{"formula": "PdNiAg₂", "sg": "Pmmm", "case": "under biaxial strain of +1.6% in the (010) plane, other dimensions fixed", "xc": "DFT (PBE)", "avg. NN distance rNN [Å]": 2.779, "smallest first-neighbour distance of silver [Å]": 2.743, "maximum distance from Ag to its first-shell neighbors [Å]": 2.939}
{"formula": "SnPtS₄", "case": "two-dimensional structure, lattice parameters set to SnPtSe₄ values", "xc": "DFT (r2SCAN)", "avg. NN distance rNN [Å]": 2.459, "distance between the outermost atomic planes [Å]": 2.650, "mean distance between the sulfur site and the 3 closest atoms [Å]": 2.528}
{"formula": "D03 Cu₃Al", "case": "lattice parameters set to Ni₃Al values", "xc": "DFT (PBE)", "avg. NN distance rNN [Å]": 2.456, "mean distance between the copper site and the 8 closest atoms [Å]": 2.456}
{"formula": "α-Al2S3", "sg": "P61", "case": "+2% biaxial strain in the (0001) plane, other dimensions held", "xc": "DFT (PBE)", "avg. NN distance rNN [Å]": 2.275, "smallest first-neighbour distance of sulfur [Å]": 2.251, "maximum distance from S to its first-shell neighbors [Å]": 2.491}
{"formula": "CdZnO₂", "sg": "P3m1", "case": "uniaxial [0001] strain of -3%, laterally clamped", "xc": "DFT (PBEsol)", "avg. NN distance rNN [Å]": 2.021, "smallest first-neighbour distance of oxygen [Å]": 1.926, "maximum distance from O to its first-shell neighbors [Å]": 2.181}
{"formula": "MnP₂GeS₆", "case": "two-dimensional structure", "xc": "DFT (PBEsol)", "avg. NN distance rNN [Å]": 2.162, "distance between the outermost atomic planes [Å]": 3.258, "lattice parameter a [Å]": 6.114, "mean first-shell distance at the S site [Å]": 2.043}
{"formula": "VPtSe₄", "sg": "P2/m", "case": "lattice parameters set to VPtS₄ values", "xc": "PBE+D3(BJ)", "avg. NN distance rNN [Å]": 2.445, "mean distance between the selenium site and the 3 closest atoms [Å]": 2.463}
{"formula": "SiGeS₂Se₂", "case": "two-dimensional structure", "xc": "DFT (PBEsol)", "avg. NN distance rNN [Å]": 2.379, "distance between the outermost atomic planes [Å]": 2.853, "lattice parameter a [Å]": 3.389, "length of lattice vector b [Å]": 5.980, "mean distance between the silicon site and the 6 closest atoms [Å]": 2.388}
{"formula": "hafnium disulfide", "case": "two-dimensional structure, uniaxial strain εxx = -2%, x ∥ shortest lattice vector", "xc": "DFT (PBE)", "avg. NN distance rNN [Å]": 2.544, "distance between the outermost atomic planes [Å]": 2.917, "smallest first-neighbour distance of hafnium [Å]": 2.544, "maximum distance from Hf to its first-shell neighbors [Å]": 2.561, "in-plane strain perpendicular to the loading direction [%]": 0.361}
{"formula": "MgTaNbO₆", "sg": "P4̄2₁m", "case": "under biaxial strain of +3% in the (100) plane, other dimensions fixed", "xc": "DFT (PBEsol)", "avg. NN distance rNN [Å]": 2.014, "smallest first-neighbour distance of magnesium [Å]": 2.137, "maximum distance from Mg to its first-shell neighbors [Å]": 2.197}
{"formula": "MgZnSi₂As₄", "sg": "I4̄", "case": "uniaxial [110] strain of -3.6%, laterally clamped", "xc": "DFT (r2SCAN)", "avg. NN distance rNN [Å]": 2.371, "smallest first-neighbour distance of silicon [Å]": 2.332, "maximum distance from Si to its first-shell neighbors [Å]": 2.355}
{"formula": "AgGaSSe", "sg": "P3m1", "case": "lattice parameters set to InGaSSe values", "xc": "PBE+D3(BJ)", "avg. NN distance rNN [Å]": 2.435, "mean distance between the silver site and the 4 closest atoms [Å]": 2.525}
{"formula": "Co₃Ni₄Si₄", "sg": "P3m1", "case": "lattice parameters set to Co₃Ni₄Ge₄ values", "xc": "DFT (PBEsol)", "avg. NN distance rNN [Å]": 2.332, "mean first-shell distance at the Si site [Å]": 2.486}
{"formula": "Cu2SnS3", "sg": "Cc", "case": "+2.4% biaxial strain in the (001) plane, other dimensions held", "xc": "DFT (r2SCAN)", "avg. NN distance rNN [Å]": 2.349, "smallest first-neighbour distance of copper [Å]": 2.318, "maximum distance from Cu to its first-shell neighbors [Å]": 2.395}
{"formula": "copper gallium sulfide", "sg": "I4̄2d", "case": "lattice parameters set to CuGaSe₂ values", "xc": "DFT (PBE)", "avg. NN distance rNN [Å]": 2.441, "mean distance between the sulfur site and the 4 closest atoms [Å]": 2.447}
{"formula": "HgCdS₂", "sg": "P6₃mc", "case": "+1.5% [0001]/[112̄0] shear strain", "xc": "DFT (PBEsol)", "avg. NN distance rNN [Å]": 2.534, "smallest first-neighbour distance of sulfur [Å]": 2.528, "maximum distance from S to its first-shell neighbors [Å]": 2.549}
{"formula": "PtPdGeSi", "sg": "P2₁/m", "case": "lattice parameters set to PtNiGeSi values", "xc": "DFT (PBE)", "avg. NN distance rNN [Å]": 2.422, "mean distance between the palladium site and the 8 closest atoms [Å]": 2.572}
{"formula": "PtCo₂Ni", "sg": "P3m1", "case": "uniaxial [11̄00] strain of -2.4%, laterally clamped", "xc": "DFT (PBEsol)", "avg. NN distance rNN [Å]": 2.434, "smallest first-neighbour distance of nickel [Å]": 2.417, "maximum distance from Ni to its first-shell neighbors [Å]": 2.647}
{"formula": "Ga4P3Sb", "sg": "Amm2", "case": "on the lattice of In4P3Sb", "xc": "DFT (r2SCAN)", "avg. NN distance rNN [Å]": 2.566, "mean distance between the gallium site and the 4 closest atoms [Å]": 2.631}
{"formula": "TiHfCN", "sg": "R3m", "case": "+1.5% [11̄00]/[0001] shear strain", "xc": "DFT (PBEsol)", "avg. NN distance rNN [Å]": 2.170, "smallest first-neighbour distance of titanium [Å]": 2.147, "maximum distance from Ti to its first-shell neighbors [Å]": 2.202}
{"formula": "Zr3Mo3Bi2", "sg": "R32", "case": "-3% biaxial strain in the (0001) plane, other dimensions held", "xc": "DFT (PBE)", "avg. NN distance rNN [Å]": 2.728, "smallest first-neighbour distance of bismuth [Å]": 2.938, "maximum distance from Bi to its first-shell neighbors [Å]": 2.993}
{"formula": "Fe₃Ag₂Co₃Ga₂", "sg": "P4mm", "case": "lattice parameters set to Fe₃Rh₂Co₃Ga₂ values", "xc": "DFT (PBE)", "avg. NN distance rNN [Å]": 2.496, "mean distance between the silver site and the 14 closest atoms [Å]": 2.826}
{"formula": "Ru2GeSi", "sg": "P21", "case": "+1.6% uniaxial strain along [001], other dimensions held", "xc": "DFT (PBEsol)", "avg. NN distance rNN [Å]": 2.417, "smallest first-neighbour distance of ruthenium [Å]": 2.401, "maximum distance from Ru to its first-shell neighbors [Å]": 2.962}
{"formula": "monoclinic WO3", "sg": "P21/c", "case": "+5.4% shear strain between [100] and [010]", "xc": "DFT (PBE)", "avg. NN distance rNN [Å]": 1.811, "smallest first-neighbour distance of tungsten [Å]": 1.787, "maximum distance from W to its first-shell neighbors [Å]": 2.159}
{"formula": "LaB₂", "sg": "I4/mmm", "case": "lattice parameters set to LaC₂ values", "xc": "DFT (PBE)", "avg. NN distance rNN [Å]": 1.860, "mean first-shell distance at the B site [Å]": 1.529}
{"formula": "cubic rubidium zinc fluoride", "case": "+1.5% [110]/[001] shear strain", "xc": "DFT (PBEsol)", "avg. NN distance rNN [Å]": 2.223, "smallest first-neighbour distance of fluorine [Å]": 2.055, "maximum distance from F to its first-shell neighbors [Å]": 2.055}
{"formula": "Fe₆CoNi", "sg": "Amm2", "case": "under biaxial strain of +1% in the (001) plane, other dimensions fixed", "xc": "DFT (PBEsol)", "avg. NN distance rNN [Å]": 2.417, "smallest first-neighbour distance of nickel [Å]": 2.424, "maximum distance from Ni to its first-shell neighbors [Å]": 2.473}
{"formula": "YLuO₃", "sg": "P6₃/mmc", "case": "uniaxial [0001] strain of -3.6%, laterally clamped", "xc": "DFT (PBEsol)", "avg. NN distance rNN [Å]": 2.148, "smallest first-neighbour distance of lutetium [Å]": 2.100, "maximum distance from Lu to its first-shell neighbors [Å]": 2.125}
{"formula": "Ni₂GeSi", "sg": "Pmc2₁", "case": "under biaxial strain of +2.4% in the (001) plane, other dimensions fixed", "xc": "DFT (PBEsol)", "avg. NN distance rNN [Å]": 2.316, "smallest first-neighbour distance of nickel [Å]": 2.292, "maximum distance from Ni to its first-shell neighbors [Å]": 2.823}
{"formula": "PtTi₃GeSi₃", "sg": "Pm", "case": "lattice parameters set to PtNi₃GeSi₃ values", "xc": "DFT (PBE)", "avg. NN distance rNN [Å]": 2.440, "mean distance between the titanium site and the 10 closest atoms [Å]": 2.588}
{"formula": "ferroelectric lithium niobate", "sg": "R3c", "case": "+2.25% [11̄00]/[0001] shear strain", "xc": "DFT (PBE)", "avg. NN distance rNN [Å]": 1.916, "smallest first-neighbour distance of oxygen [Å]": 1.869, "maximum distance from O to its first-shell neighbors [Å]": 2.272}
{"formula": "HfZrSe₄", "case": "two-dimensional structure, biaxially strained in plane by +1.6%", "xc": "DFT (PBEsol)", "avg. NN distance rNN [Å]": 2.676, "distance between the outermost atomic planes [Å]": 3.106, "smallest first-neighbour distance of selenium [Å]": 2.670, "maximum distance from Se to its first-shell neighbors [Å]": 2.691}